First-principles data

Crystal; Space group; Case; Functional; ²⁵Mg quadrupolar coupling constant CQ [MHz]; Voronoi atomic spin population ρ [electrons]
rock-salt MgO; -; V_O center, charge +1, spin 1/2, about Oh symmetry, nucleus: Mg with 6 O at 2.09 to 2.14 Å, 2.91 Å from the atom with the most spin, mean of 24 alike; r²SCAN on HSE06 geometries; 1.09; 0.001
alpha-quartz SiO2; P3221; C on Si's site next to Mg on Si's site, charge -1, spin 1/2, about C1 symmetry, nucleus: Mg with 4 O at 1.87 to 2.00 Å, part of the defect, 3.67 Å from the atom with the most spin; PBEsol on HSE06 geometries; 11.6; -0.001